Simulation summary

| compound | symmetry | case | method | remark | result |
|---|---|---|---|---|---|
| amorphous form of InGaZnO₄ | - | O atom (bonded to 2 In and 2 Ga; to 1 In and 2 Ga without the defect; 3.78 Å from the defect) at an O vacancy (charge +2; the missing O was bonded to 1 In, 1 Ga and 1 Zn; nearest metals In at 2.2 Å, Ga at 2.4 Å, Zn at 2.7 Å, Zn at 2.8 Å and In at 3.2 Å) | HSE06 on r2SCAN geometries | such values missed their lab check; a learned potential made the glass | ¹⁷O quadrupolar coupling constant C_Q -2.66 MHz |
| a-HfO₂ with a surface OH coverage of 6.7 per nm² | - | reaction [C6H6N]* + HfI4 → I* + [C6H6N]HfI3 at a full inhibitor layer of aniline (bound by aniline + OH* → C6H6N* + H2O; 4.2 per nm²), simulation cell cross-section 1.19 nm² | rev-vdW-DF2//r2SCAN+rVV10 | not checked against measurements; one patch of a glass that a learned potential made | ΔEr for forming the adsorbed products from the non-interacting reactants -0.25 eV; ΔEr for non-interacting reactants going to non-interacting products 0.43 eV |
| amorphous SiO₂ surface at a coverage of 4.1 OH per nm² | - | C atom (in C8H18MoN2; bonded to 3 H and C; one of 6 alike) of the adsorbed product of the step O-H* + O-Mo(NtBu)2(NMe2)* → (O)2Mo(NtBu)2* + HNMe2 (earlier: Mo(NtBu)2(NMe2)2 binds at O-H and loses NMe2 as HNMe2), areal coverage of 0.69 per square nanometer | r2SCAN ΔSCF on r2SCAN+rVV10 geometries | its lab check passed, but had no case like this; one small patch, and a learned potential made the glass; the surface is metastable, as it has a lower form; the product may have lower forms | binding energy Eb of the carbon 1s level with respect to the vacuum level of the surface without adsorbates (calibrated to one measured line) 289.99 eV |
| tantalum | Im-3m | (9 9 -2) facet, unreconstructed (110) vicinal | DFT-PBEsol | not checked against measurements | surface energy per unit area 2.77 J m⁻² |
| gaseous IrH2Cl2⁺ | - | triplet, cation of: dichlorodihydridoiridium | PBE0-D3(BJ)//ωB97X-D3(BJ) | the singlet is spin-contaminated, so the true gap is probably about twice this | triplet-to-singlet electronic energy change 0.83 eV |
| amorphous Si3N4 with 4.3 NH2 and 4.3 NH per nm² | - | reaction N-H* + Ru(PhEt)(Et-chd) → N-Ru(Et-chd)(PhEt·H)* (Ru(PhEt)(Et-chd) = (1-ethyl-1,4-cyclohexadiene)(ethylbenzene)ruthenium) at a full inhibitor layer of acetic acid (bound by AcOH + NH2* → C2H3O2* + NH3; 4.3 per nm²), less one molecule per cell,, 1.16 nm² cell, gas at 10 Pa | transition-state theory on r2SCAN+rVV10 | not checked against measurements; a spectator ligand has slipped on or left its metal; an unconfirmed saddle; crowded by its periodic images; its edge-sharing tetrahedra may be unusually reactive; one patch of a glass that a learned potential made; the product can fall back, so it assumes a further step that takes 1 s; the slab has a lower form; with estimated vibrations | log₁₀ of the net reaction rate per surface site (s⁻¹) at 150 °C, side reactions ignored -26.0; log₁₀ of the net reaction rate per surface site (s⁻¹) at 250 °C, side reactions ignored -24.0; log₁₀ of the net reaction rate per surface site (s⁻¹) at 350 °C, side reactions ignored -22.7 |
| clean Ru(0001) surface | - | reaction Hf(NMe2)4 → Hf(NMe2)3* + NMe2* (Hf(NMe2)4 = tetrakis(dimethylamido)hafnium) at a full inhibitor layer of 1,3-dimethylimidazol-2-ylidene (bound by IMe → C5H7N2* + ½ H2; 3.8 per nm²), less one molecule per cell,, supercell area 1.57 nm², p_gas = 10 Pa | transition-state theory on rev-vdW-DF2//r2SCAN+rVV10 | not checked against measurements; from a constrained structure, not a true saddle; the final products' energy is unknown; with estimated vibrations | log₁₀ of the net reaction rate per surface site (s⁻¹) at 150 °C, side reactions ignored -60.7; log₁₀ of the net reaction rate per surface site (s⁻¹) at 250 °C, side reactions ignored -50.4; log₁₀ of the net reaction rate per surface site (s⁻¹) at 350 °C, side reactions ignored -43.3 |
| reaction TiCl(NH₃)(g) + e⁻ → Ti(NH₃)⁺(g) + Cl⁻(g) + e⁻ | - | - | CCSD(T)//ωB97X-D3(BJ) | not checked against measurements; a ground state's spin is unsure | thermochemical reaction threshold ΔE(0 K) 6.61 eV |
| surface reaction CCH₂CHC* + O* ⟶ CCHCHC* + OH* on the Rh(211) slab | - | - | rev-vdW-DF2 | - | length of the breaking C-H bond in the transition state 1.38 Å; H-O bond length in the transition state (forming bond) 1.27 Å; TS imaginary mode frequency with a frozen slab (absolute value) 1492 cm⁻¹; net Bader charge of the adsorbate at the transition state -1.10 e; change in forward activation energy on including zero-point energy -0.14 eV |
| reaction Ni(CH2CHCH2)(Cp)* + O* → Ni(cyclo[CCHCHCHCH])(CH2CHCH2)* + OH* on Ni(111) | - | - | harmonic transition-state theory on r2SCAN+rVV10//rev-vdW-DF2 | the same calculation in rev-vdW-DF2 missed its lab check on barriers | base-10 logarithm of the per-site reverse rate constant in s⁻¹ at 300 °C and unit coverages -8.9 |
| elementary step SiH₃Cl* + * → SiH₂Cl* + H* on tetragonal MoSi₂(112) with Si termination | - | - | optB88-vdW//rev-vdW-DF2 | not checked against measurements | ΔrE for separately adsorbed species -1.08 eV |
| one indium atom on an unsupported, defect-free monolayer of 1T-ZrS₂ | - | - | rev-vdW-DF2 on r2SCAN+rVV10 geometries | the same calculation in r2SCAN+rVV10 missed its lab check | binding energy at the global-minimum site with respect to the free atom, positive if bound 2.49 eV |
| gaseous SbMe2Cl | - | - | PBE0-D3(BJ) | - | electric dipole moment 2.91 D; HOMO level -7.04 eV; computed HOMO-LUMO energy gap 5.84 eV; E_ZPVE 192.9 kJ/mol; standard-state entropy at 298 K 359 J/(mol K); harmonic wavenumber of the most intense infrared absorption 351 cm⁻¹ |
| reaction MoH2Cp2* → MoH2(cyclo[CCHCHCHCH])(Cp)* + H* on Mo(321) | - | - | r2SCAN+rVV10//rev-vdW-DF2 | the same calculation in rev-vdW-DF2 missed its lab check; it probably has a faster way to split | Ea from the adsorbed reactant 0.44 eV; energy of the activated complex relative to the reactant in the gas phase -4.63 eV |
| silicon | Fd-3m | full screw dislocation, Burgers vector 1/2⟨110⟩, line along ⟨110⟩, core structure: shuffle set, in the middle of a six-membered ring, dipole array with cores 19 Å apart | DFT-r2SCAN | this method missed its lab check; the lowest core is split in two, so its energy depends on the cell | core energy relative to the lowest-energy core structure in r2SCAN 0.248 eV/Å |
| amorphous In-Ga-Zn oxide (In:Ga:Zn = 1:4:1) | - | O atom (bonded to 2 Ga and 1 Zn; 3.37 Å from the defect) at interstitial H (charge -1; as a hydroxyl; nearest metals Ga at 2.4 Å, Zn at 2.6 Å, In at 2.8 Å, In at 2.9 Å and Ga at 3.2 Å) | DFT-r2SCAN | not checked against measurements; a learned potential made the glass; metals trap two of the electrons, and in HSE06 such forms are almost never as stable as charge +1; without the cell's charged background, about 0.2 eV higher per unit of positive charge; with the core hole its sign may differ | initial-state ΔBE(O 1s) vs. the O mean in the defect-free film -0.34 eV; initial-state O 1s core-level shift (CLS) from the same atom's binding energy in the pristine structure 0.07 eV |
| substitutional Sn atom in the top layer of Pt(111) | - | - | rev-vdW-DF2 | this method missed its lab check on pure metals | substitution energy referenced to solid α-Sn and solid Pt -2.17 eV; segregation energy ΔE_seg referenced to a like site 4.6 Å beneath the surface (negative values favour this site) -0.89 eV |
| alpha-Al2O3 | R-3c | Os on Al's site, net spin 1 μB at charge 0 and 0 μB at charge -1 | DFT-HSE06 | - | generalized coordinate change ΔQ, charge states 0/-1 1.23 amu^½ Å; largest atom displacement on changing charge state, 0/-1 0.08 Å |
| wurtzite GaN doped with 8.33% La on the cation sites | - | (0001) thin film under 0% biaxial strain, one quasirandom Ga₄₄La₄N₄₈ supercell, monodomain state | r2SCAN+rVV10 | - | frozen-ion piezoelectric stress coefficient e33 -0.93 C m⁻²; internal-strain contribution to the piezoelectric constant e33 1.85 C m⁻²; clamped-ion C33 412 GPa |
| Langmuir–Hinshelwood step acac(a) + NH₃(a) → Hacac(a) + NH₂(a) over Cu(111) | - | Hacac: acetylacetone (enol), acac: acetylacetonate | harmonic transition-state theory on optB88-vdW//rev-vdW-DF2 | the same calculation in rev-vdW-DF2 missed its lab check on barriers; a lower minimum lies just before the saddle | base-10 logarithm of the per-site forward rate constant in s⁻¹ at 200 °C and unit coverages 4.4; base-10 logarithm of the per-site forward rate constant in s⁻¹ at 300 °C and unit coverages 5.7; base-10 logarithm of the per-site forward rate constant in s⁻¹ at 400 °C and unit coverages 6.6 |
| second transition state in the aqueous cleavage of the Si-H bond of Si(OSiH3)(SiH3)(OH)-H (a cluster model of silicon with oxygen) by HF | - | 3 further explicit waters, etchant at 1 mol/L, associative path; at this point: Si-H breaks and 3 H transfers | ωB97M-V/SMD//B3LYP-D4 | - | bond order (Wiberg) of the Si–H linkage to the departing fragment 0.42; IAO atomic charge at the Si centre 1.41 e; leaving-hydrogen IAO charge -0.29 e |
| Si4O5N2 on Si(001) | - | N vacancy (charge -1; 3.0 Å into the amorphous Si4O5N2 from the interface; nearest its centre are O at 0.2 Å, Si at 1.7 Å and Si at 1.8 Å) in a stack | PBEsol on HSE06 geometries | atoms' shifts narrowly missed their lab check; one small model of the interface; atoms move off their sites | initial-state N 1s BE with the defect minus that without it, for one atom 3.0 Å from the defect center -0.57 eV; initial-state O 1s BE with the defect minus that without it, for one atom 3.1 Å from the defect center -0.18 eV; initial-state Si 2p BE with the defect minus that without it, for one atom 3.1 Å from the defect center -0.04 eV; initial-state O 1s BE with the defect minus that without it, for one atom 3.2 Å from the defect center -0.22 eV; initial-state Si 2p BE with the defect minus that without it, for one atom 3.2 Å from the defect center -0.27 eV |
| Cl interstitial in amorphous In-Zn-O (In:Zn = 2:1) | - | averaged over sites, Fermi level at EC, chemical potential from ½Cl₂ | DD-PBE0 | a learned potential made the glass; not checked against measurements | energy required to form the defect in charge state -1 -0.71 eV |
| homogeneous gas reaction in which Co(CO)₂(NO) oxidatively adds Si₂H₆ to afford Co(SiH₃)₂(CO)₂(NO) | - | - | transition-state theory with Eckart tunneling on PW6B95-D3(BJ)//ωB97X-D3(BJ) | the same calculation in ωB97M-V missed its lab check on rates; spin-contaminated; overstated, as the saddle lies below the reactants; may be far slower at low pressure | log10 of the bimolecular rate constant in cm³/(molecule·s) at 100 °C (high-pressure limit) -14.9; log10 of the bimolecular rate constant in cm³/(molecule·s) at 200 °C (high-pressure limit) -15.1; log10 of the bimolecular rate constant in cm³/(molecule·s) at 300 °C (high-pressure limit) -15.2; log10 of the bimolecular rate constant in cm³/(molecule·s) at 400 °C (high-pressure limit) -15.2 |
| lone Hf atom on a substrate-free pristine 1H-MoS₂ single layer | - | - | rev-vdW-DF2 on r2SCAN+rVV10 geometries | the same calculation in r2SCAN+rVV10 missed its lab check | transition-state energy relative to the isolated atom, for passage through the sheet -0.21 eV |
| C + Ge system (two neutral atoms in free space) | - | lowest state found, classical two-body scattering using the repulsive portion of V(R), COM collision energy | scalar-relativistic LDA | not checked against measurements | momentum-transport cross section for collisions at 100 eV 2.11 Å²; momentum-transport cross section for collisions at 300 eV 1.17 Å²; momentum-transport cross section for collisions at 1000 eV 0.556 Å²; momentum-transport cross section for collisions at 3000 eV 0.233 Å² |
| Si–O bond cleavage in SiF₃-OSi(OSiH₃)₃ (a cluster model of SiO₂) by H₃PO₄ in aqueous solution | - | 3 additional explicit H₂O, etchant at 1 mol L⁻¹, associative reaction path | ωB97M-V/C-PCM//B3LYP-D4 | this method missed its lab check; in ωB97M-V/SMD it lies below a neighboring minimum, so is no barrier from that side | G_rel of the 1st TS (forming Si–O bond, 25 °C, zero at separated reactants) 17.8 kJ/mol; Gibbs free energy of the second transition state (H transfer) relative to the separated reactants at 25 °C 44.8 kJ/mol |
| amorphous In-Ga-O with In:Ga = 3:1 | - | In atom (with a share of the trapped electrons; neighbours O at 2.19, 2.20, 2.25, 2.27 and 2.29 Å; nearest metal In at 3.04 Å; 1.97 Å from the defect) at an O vacancy (charge 0; the missing O was bonded to 3 In; nearest metals In at 1.7 Å, In at 2.0 Å, In at 2.1 Å, In at 3.7 Å and In at 3.7 Å) | DFT-r2SCAN | such values missed their lab check, which had only other elements; a learned potential made the glass; the structure isn't a minimum in HSE06; it may ionize in a larger cell | ¹¹⁵In NMR quadrupolar coupling parameter C_Q 111 MHz; electric-field-gradient (EFG) asymmetry η 0.74 |
| amorphous In-Ga-Zn oxide (In:Ga:Zn = 1:1:4) | - | O atom (bonded to 4 Zn; 2.58 Å from the defect) at an O vacancy holding one H (charge -1; as H on metal; the missing O was bonded to 1 Ga and 2 Zn; nearest metals Zn at 1.6 Å, Zn at 1.7 Å, Zn at 2.1 Å, Zn at 2.2 Å and Zn at 3.3 Å) | LAK on r2SCAN geometries | such values missed their lab check; a learned potential made the glass; it may ionize in a larger cell; metals trap two of the electrons, and in HSE06 such forms are almost never as stable as charge +1; includes a lasting rearrangement of the glass | ¹⁷O quadrupolar coupling constant C_Q -2.49 MHz |
| reactant adduct in the vapor-phase ligand-exchange step RhF₆ + AlH₃ → RhHF₅ + AlH₂F | - | S = 3/2 | ωB97M-V//ωB97X-D3(BJ) | not checked against measurements | 298 K enthalpy referenced to the isolated reactants -484.8 kJ/mol |
| 4H-silicon carbide | - | point defect H_C, Wyckoff 2a site with 4 Si neighbours, mean distance 1.89 Å, chemical potentials set to the elemental phases | r2SCAN with HSE06 band edges | not checked against measurements | defect formation enthalpy with the Fermi energy at midgap 4.44 eV; lowest-formation-energy charge state at midgap 1 e |
| amorphous mixed oxide of indium, gallium and zinc in the atomic proportions 1:3:2 | - | O atom (bonded to 1 In, 2 Ga and 1 Zn; 3.83 Å from the defect) at an O vacancy holding one H (charge -1; as H on metal; the missing O was bonded to 1 Ga and 3 Zn; nearest metals Ga at 1.6 Å, Zn at 1.6 Å, Ga at 2.0 Å, Ga at 3.2 Å and Ga at 3.3 Å) | DFT-r2SCAN | not checked against measurements; a learned potential made the glass; it may ionize in a larger cell; metals trap two of the electrons, and in HSE06 such forms are almost never as stable as charge +1; without the cell's charged background, about 0.2 eV higher per unit of positive charge; with the core hole its sign may differ | initial-state ΔBE(O 1s) vs. the O mean in the defect-free film 0.02 eV; initial-state O 1s core-level shift (CLS) from the same atom's binding energy in the pristine structure 0.01 eV |